| Formula | Space group | Theory | Result |
|---|---|---|---|
| cubic YbHg | Pm-3m, #221 | r2SCAN | Yb 5d projected DOS at the Fermi level (states/eV per Yb atom) 0.60; Yb 4f projected DOS at the Fermi level (states/eV per Yb atom) 0.90; Hg 5d projected DOS at the Fermi level (states/eV per Hg atom) 0.015 |
| NbFe2Pt | P4/mmm | r2SCAN | Nb 4d projected DOS at the Fermi level (states/eV per Nb atom) 0.30; Fe 3d projected DOS at the Fermi level (states/eV per Fe atom) 0.66; Pt 5d projected DOS at the Fermi level (states/eV per Pt atom) 0.16 |
| BaAu2BiAs | P21/m | r²SCAN+rVV10 | Ba 5d projected DOS at the Fermi level (states/eV per Ba atom) 0.17; Au 5d projected DOS at the Fermi level (states/eV per Au atom) 0.090; Bi 6s projected DOS at the Fermi level (states/eV per Bi atom) 0.039; Bi 6p projected DOS at the Fermi level (states/eV per Bi atom) 0.47; As 4s projected DOS at the Fermi level (states/eV per As atom) 0.020; As 4p projected DOS at the Fermi level (states/eV per As atom) 0.27 |
| rhombohedral AlTeS2 | R-3m, #166 | r2SCAN | Al 3p projected DOS at the Fermi level (states/eV per Al atom) 0.017; Te 5s projected DOS at the Fermi level (states/eV per Te atom) 0.006; Te 5p projected DOS at the Fermi level (states/eV per Te atom) 0.98; S 3p projected DOS at the Fermi level (states/eV per S atom) 0.027 |
| rhombohedral Mn5Co2 | R-3m, #166 | r2SCAN | Mn 3d projected DOS at the Fermi level (states/eV per Mn atom) 0.37; Co 3d projected DOS at the Fermi level (states/eV per Co atom) 0.18 |
| monoclinic Ru2Zn6Ge | C2/m, #12 | r2SCAN | Ru 4d projected DOS at the Fermi level (states/eV per Ru atom) 0.89; Zn 3d projected DOS at the Fermi level (states/eV per Zn atom) 0.010; Ge 4s projected DOS at the Fermi level (states/eV per Ge atom) 0.052; Ge 4p projected DOS at the Fermi level (states/eV per Ge atom) 0.25 |
| tetragonal ScHfRu2 | P4/mmm, #123 | r2SCAN | Sc 3d projected DOS at the Fermi level (states/eV per Sc atom) 0.27; Hf 5d projected DOS at the Fermi level (states/eV per Hf atom) 0.34; Ru 4d projected DOS at the Fermi level (states/eV per Ru atom) 0.27 |
| orthorhombic Ca5Au6Zn | Immm, #71 | r2SCAN | Ca 3d projected DOS at the Fermi level (states/eV per Ca atom) 0.53; Au 5d projected DOS at the Fermi level (states/eV per Au atom) 0.043; Zn 3d projected DOS at the Fermi level (states/eV per Zn atom) 0.006 |
| orthorhombic NiRhIr | Imm2, #44 | r2SCAN | Ni 3d projected DOS at the Fermi level (states/eV per Ni atom) 1.19; Rh 4d projected DOS at the Fermi level (states/eV per Rh atom) 1.14; Ir 5d projected DOS at the Fermi level (states/eV per Ir atom) 1.32 |
| hexagonal Sc2ZnC | P63/mmc, #194 | r2SCAN | Sc 3d projected DOS at the Fermi level (states/eV per Sc atom) 0.46; Zn 3d projected DOS at the Fermi level (states/eV per Zn atom) 0.005; C 2p projected DOS at the Fermi level (states/eV per C atom) 0.040 |
| tetragonal Ba2Au4In3Ga | P-4m2, #115 | r2SCAN | Ba 5d projected DOS at the Fermi level (states/eV per Ba atom) 0.69; Au 5d projected DOS at the Fermi level (states/eV per Au atom) 0.090; In 5s projected DOS at the Fermi level (states/eV per In atom) 0.055; In 5p projected DOS at the Fermi level (states/eV per In atom) 0.76; Ga 4s projected DOS at the Fermi level (states/eV per Ga atom) 0.059; Ga 4p projected DOS at the Fermi level (states/eV per Ga atom) 0.65 |
| monoclinic La6SbAs2S3 | C2/m, #12 | r²SCAN+rVV10 | La 5d projected DOS at the Fermi level (states/eV per La atom) 0.56; La 4f projected DOS at the Fermi level (states/eV per La atom) 0.11; Sb 5s projected DOS at the Fermi level (states/eV per Sb atom) 0.001; Sb 5p projected DOS at the Fermi level (states/eV per Sb atom) 0.11; As 4s projected DOS at the Fermi level (states/eV per As atom) 0.001; As 4p projected DOS at the Fermi level (states/eV per As atom) 0.076 |